Computed values

When V_O–N complex near the a-Al$_{2}$O$_{3}$/a-InGa$_{3}$Zn$_{2}$O$_{8}$ interface (at a depth of 1.1 Å in amorphous InGa$_{3}$Zn$_{2}$O$_{8}$ from interface 1) is calculated with DFT-HSE06 (remark: one site in one model; the glass itself may hold the carrier; includes a wider rearrangement of the stack; this method missed its lab check), the transition level above valence band of amorphous InGa3Zn2O8 (+3/+2) is 1.99 eV.
We ran r2SCAN+rVV10 on a shorted capacitor of wurtzite Al0.67Sc0.33N (0001) between Pt(111) electrodes (8 cation planes thick, ordered alloy with zigzag chains of the rarer cation, fcc Pt strained to fit the film, abrupt single-domain model, with Ga in place of all the outermost cations at its top interface, at the top electrode) (remark: this method missed its lab check; includes any change in the interface's bonding) and found that its change in the electron barrier on polarization switching (pointing away from the electrode minus toward it) is -0.66 eV and its effective screening length is -0.026 Å.
When atomic I coadsorbed with a pre-existing CH$_{2}$CHCH$_{2}$ adlayer (5.2 nm⁻²) on Si-terminated NiSi$_{2}$(111) (slab cell with a surface area of 1.15 nm²) is calculated with rev-vdW-DF2 (remark: the surface itself rearranges; the layer has a lower arrangement that the search missed; the search may have missed a lower arrangement of the layer), the net Bader charge on the adsorbate is -0.39 e, the work function change on adsorption is 0.29 eV and the highest harmonic wavenumber of the adsorbate is 95 cm-1.
We ran HSE06 ΔSCF on an O atom (bonded to 2 Si at 1.62 Å with an angle of 124°; 3.3 Å from the defect's centre; 2.2 Å into the amorphous SiO2 from the interface) at a Ge dangling bond (backed by two Si and one Ge) with added F (charge 0; 0.6 Å into the Si0.25Ge0.75 from the interface) in a stack of SiO$_{2}$ film on a relaxed Si$_{0.25}$Ge$_{0.75}$(001) substrate (remark: atoms' shifts narrowly missed their lab check; one small model of the interface; the alloy is an ordered stand-in) and found that its core-level O 1s binding-energy shift (relative to the mean line inside the amorphous SiO2 without the defect) is -0.55 eV.
We ran LDA on r2SCAN+rVV10 geometries on a short-circuited TiN(111)/Hf$_{0.5}$Zr$_{0.5}$O$_{2}$(001)/TiN(111) capacitor with a polar Pca2_1 film and Ti-terminated electrodes (8 cation planes thick, ordered alloy, rock-salt TiN strained to fit the film, single domain, polarization counted from cubic fluorite, with Si in place of all the outermost cations at its top interface, polarized toward the top interface) (remark: the same calculation in HSE06 missed its lab check; an interface reacted) and found that its electron barrier (interface that the polarization points away from) is 0.67 eV, its electron barrier (interface that the polarization points toward) is 0.30 eV, its hole barrier (interface that the polarization points away from) is 3.29 eV and its hole barrier (interface that the polarization points toward) is 3.67 eV.
We ran PBEsol on HSE06 geometries on the (O$_\text{N}$–Si$_\text{B}$) defect complex in h-boron nitride (at the measured lattice, charge +1, spin 1/2, about Cs symmetry, nucleus: O with 2 B at 1.47 Å and 1 Si at 1.75 Å, part of the defect, 1.75 Å from the atom with the most spin) and found that its isotropic ¹⁷O hyperfine coupling a is -74.0 MHz, its axial ¹⁷O hyperfine coupling b (A∥ = a + 2b) is -9.66 MHz, its quadrupole coupling eQVzz/h of ¹⁷O is 4.66 MHz and its net spin on the atom (in its Voronoi cell) is 0.072 electrons.
When I$_\text{i}$ diffusion in titanium trialuminide (TiAl$_{3}$) (space group No. 139) (stable configuration: substitutional I on the Al sublattice plus the ejected Al atom) is calculated with r2SCAN+rVV10 on rescaled r2SCAN geometries (remark: not checked against measurements; the lowest interstitial has a host atom off its site, which may take a high barrier to reach; a lower, broken-up form of the interstitial isn't counted; the small cell strains the saddle, raising its energy; a lower path may have been missed; reaching this path from the most stable site may cost more), the migration barrier for diffusion within the (001) plane (without zero-point energy) is 2.35 eV and the migration barrier for diffusion within the (001) plane (with zero-point energy from r2SCAN) is 2.34 eV.
We ran PBEsol on HSE06 geometries on the point defect W$_\text{i}$ in corundum (alumina) (charge +2, spin 1, about S6 symmetry, nucleus: Al with 6 O at 1.78 to 2.18 Å, 2.31 Å from the atom with the most spin, mean of 2 alike) (remark: the isotropic part lacks core polarization) and found that its isotropic ²⁷Al hyperfine coupling a is -20.0 MHz and its axial ²⁷Al hyperfine coupling b (A∥ = a + 2b) is 0.48 MHz.
When the band of the bend of NH bonded to two Si (mixed with the antisymmetric Si-N stretch of NH bonded to two Si; one mode per cell) at the reacting site after the step O-H* + Hf(NMe2)4 → O-Hf(NMe2)3* + HNMe2 on β-Si3N4(0001) with 6.0 OH and 6.0 NH per nm² (1.5 nm² cell) is calculated with DFT-PBEsol (remark: not checked against measurements; the product may have lower forms; rough, from few k-points), the infrared intensity (per cell, summed over both in-plane directions) is 320 km/mol.
We ran r2SCAN+rVV10 on rev-vdW-DF2 geometries on an ordered monolayer of the thiol C11H25NS (R-SH → RS* + H*, R = 11-aminoundecyl, H* on a surface anion) on bare w-ZnO(10$\bar{1}$0) (Γ = 4.47 molecules nm⁻², 3/cell) (remark: this kind of calculation missed its lab check; such changes were mostly too negative) and found that its change in work function on coating (the step in the vacuum level, with no band bending) is -1.66 eV.
We ran DD-PBE0 on HSE06 geometries on the (Ca$_\text{Ga}$–F$_\text{O}$) defect complex in beta-gallium oxide (charge +1, spin 1/2, on the O site with 3 Ga at a mean 1.91 Å and the Ga site with 6 O at a mean 2.00 Å, about C1 symmetry, nucleus: Ga with 6 O at 1.93 to 2.07 Å, 2.07 Å from the atom with the most spin) (remark: the isotropic part lacks core polarization) and found that its isotropic ⁶⁹Ga hyperfine coupling a is -42.8 MHz and its axial ⁶⁹Ga hyperfine coupling b (A∥ = a + 2b) is -0.53 MHz.
We ran DFT-r2SCAN on an In atom (bonded to 5 O; 2.72 Å from the defect) at interstitial H (charge +1; as a hydroxyl; nearest metals In at 2.6 Å, Ga at 2.6 Å, In at 2.7 Å, In at 3.1 Å and In at 3.2 Å) in amorphous 2:1:3 indium-gallium-zinc oxide (remark: such values missed their lab check, which had only other elements; a learned potential made the glass; includes a lasting rearrangement of the glass) and found that its quadrupole coupling C_Q of ¹¹⁵In is -148 MHz and its field-gradient asymmetry η is 0.16.